## isolated neutral He–Sr atom pair, putative electronic ground state
scalar-relativistic r²SCAN results
E(next) − E(lowest) for the electron configurations found at R = 0.7 Å: 0.58 eV
E(next) − E(lowest) for the electron configurations found at R = 0.8 Å: 0.82 eV
E(next) − E(lowest) for the electron configurations found at R = 0.9 Å: 0.92 eV
E(next) − E(lowest) for the electron configurations found at R = 1 Å: 0.93 eV
E(next) − E(lowest) for the electron configurations found at R = 1.1 Å: 0.92 eV
E(next) − E(lowest) for the electron configurations found at R = 1.2 Å: 0.90 eV

## isolated neutral Ru–Pt atom pair, putative electronic ground state
scalar-relativistic r²SCAN results
E(next) − E(lowest) for the electron configurations found at R = 0.9 Å: 0.45 eV
E(next) − E(lowest) for the electron configurations found at R = 1 Å: 0.15 eV
E(next) − E(lowest) for the electron configurations found at R = 1.1 Å: 0.19 eV
E(next) − E(lowest) for the electron configurations found at R = 1.2 Å: 0.55 eV
E(next) − E(lowest) for the electron configurations found at R = 1.3 Å: 0.26 eV
E(next) − E(lowest) for the electron configurations found at R = 1.4 Å: 0.24 eV

## isolated neutral Se–Ta atom pair, putative electronic ground state
scalar-relativistic r²SCAN results
E(next) − E(lowest) for the electron configurations found at R = 0.4 Å: 0.39 eV
E(next) − E(lowest) for the electron configurations found at R = 0.45 Å: 0.12 eV
E(next) − E(lowest) for the electron configurations found at R = 0.5 Å: 0.47 eV
E(next) − E(lowest) for the electron configurations found at R = 1 Å: 0.58 eV
E(next) − E(lowest) for the electron configurations found at R = 1.1 Å: 0.46 eV
E(next) − E(lowest) for the electron configurations found at R = 1.2 Å: 0.02 eV

## isolated neutral Sc–Mn atom pair, putative electronic ground state
scalar-relativistic r²SCAN results
E(next) − E(lowest) for the electron configurations found at R = 1.2 Å: 0.67 eV
E(next) − E(lowest) for the electron configurations found at R = 1.3 Å: 0.02 eV
E(next) − E(lowest) for the electron configurations found at R = 1.4 Å: 0.17 eV
E(next) − E(lowest) for the electron configurations found at R = 1.6 Å: 0.25 eV
E(next) − E(lowest) for the electron configurations found at R = 1.8 Å: 0.48 eV
E(next) − E(lowest) for the electron configurations found at R = 2 Å: 0.33 eV